DFT-r2SCAN run on AuNi3Si6 (#166) finished: atomic volume = 13.7 A^3/atom
r2SCAN+rVV10 run on AgCs2SbI6 (#164) finished: formation energy = -0.95 eV/atom
DFT-r2SCAN run on Ti5As6 (#163) finished: atomic volume = 18.8 A^3/atom
DFT-r2SCAN run on Bi2PdCs2 (#63) finished: formation energy = -0.49 eV/atom
r2SCAN+rVV10 run on ZrHfO2S2 (#4) finished: theoretical density = 6.61 g/cm³, energy relative to competing phases = 0 meV per atom, cohesive energy per atom = 6.94 eV/atom
r2SCAN+rVV10 run on TlPO3 (Pnma) finished: calculated E_gap = 4.44 eV
r2SCAN+rVV10 run on Sn3O4 (#14) finished: formation energy = -1.64 eV/atom
r2SCAN+U run on TlFeCrF6 (Imma) finished: formation energy = -2.66 eV/atom